| Formula | Symmetry | Case | Method | Remark | Work function [eV] |
|---|---|---|---|---|---|
| BiSb | - | film with its surfaces parallel to the (112̄0) planes, ~9 Å thick, outermost Sb replaced by Pb | GGA-PBEsol | - | 3.76 |
| ordered CuSe₀.₅Te₀.₅ | Pmm2 | nanosheet, 2L | revPBE+D3(BJ) | doubtful | 5.06 |
| Ce2NAs | R-3m | (11-20) surface, 7.5 Å film | GGA-PBEsol | - | 2.79 |
| CrB-type CaSi(1 0 0) slab | Cmcm | 9.0-Å-thick slab | GGA-PBEsol | - | 3.50 |
| TiNbAl₄(0 1 0) slab | Amm2 | 3.9-Å-thick slab | GGA-PBEsol | - | 4.18 |
| TiSe₂ | - | Sc-on-Ti substitution (ScTi) in a sheet, dopant: Sc, 25% | GGA-PBEsol | doubtful | 5.83 |
| CuIn₄(1 1 0) slab | Ccce | 5.5-Å-thick slab | LDA | - | 4.39 |
| PtNiSi₂(0 1 0) slab | Pmn2₁ | 10.8-Å-thick slab | GGA-PBE | - | 4.86 |
| FeSe | - | nanosheet | GGA-PBEsol | - | 4.37 |
| MoFe₂B₄(0 0 1) slab | Immm | 6.3-Å-thick slab | LDA | - | 4.75 |
| Ti₂NbN₃(0 1 0) slab | Immm | 6.5-Å-thick slab | LDA | - | 3.39 |
| RuAl₂(1 0 0) slab | I4/mmm | 6.2-Å-thick slab | HSE | - | 4.32 |